Q: What does DFT-r2SCAN give for an ordered alloy with C substituting for 1 of 8 Si atoms in silicon [#227] (charge-neutral Si7C cell with P-43m symmetry, sheared on the (111) plane in the [11-2] direction, remaining stresses relaxed to zero)?
A: The Si–Si distance for the most elongated Si–Si neighbor pair under 0% shear strain is 2.323 Å, the Si–Si distance for the most elongated Si–Si neighbor pair under 1.4% shear strain is 2.326 Å, the Si–Si distance for the most elongated Si–Si neighbor pair under 3.5% shear strain is 2.331 Å, the Si–Si distance for the most elongated Si–Si neighbor pair under 7% shear strain is 2.342 Å, the Si–Si distance for the most elongated Si–Si neighbor pair under 10.5% shear strain is 2.355 Å and the Si–Si distance for the most elongated Si–Si neighbor pair under 14% shear strain is 2.371 Å.

Task: estimate the DFT-r2SCAN result for cobalt disilicide [#225] (fluorite-type structure, under a constant hydrostatic pressure of 4 GPa, in shear on (001) along [110], other stresses relaxed, stress and strain counted from the hydrostatic state) (remark: the structure may change to another form before the highest stress; past the first instability in r2SCAN).
Answer: Si–Si distance for the most elongated Si–Si neighbor pair under 28% shear strain 2.991 Å, Si–Si distance for the most elongated Si–Si neighbor pair under 31.5% shear strain 3.012 Å, Si–Si distance for the most elongated Si–Si neighbor pair under 35% shear strain 3.030 Å, Si–Si distance for the most elongated Si–Si neighbor pair under 38.5% shear strain 3.044 Å and Si–Si distance for the most elongated Si–Si neighbor pair under 42% shear strain 3.056 Å

Q: What does DFT-r2SCAN give for molybdenum disilicide [#139] (C11b phase, strained along the (100) normal, no lateral cell relaxation) (remark: past the first instability in r2SCAN)?
A: The length of the most stretched Si–Si bond at 18% tensile strain is 2.831 Å, the length of the most stretched Si–Si bond at 21% tensile strain is 2.870 Å and the length of the most stretched Si–Si bond at 24% tensile strain is 2.910 Å.

Q: What does DFT-r2SCAN give for tungsten disilicide [#139] (C11b-type, [100] tensile test with a constant 2 GPa hydrostatic tensile preload, lateral and shear stresses relaxed, stress and strain zeroed at the preload)?
A: The length of the most stretched Si–Si bond at 12.5% tensile strain is 2.742 Å.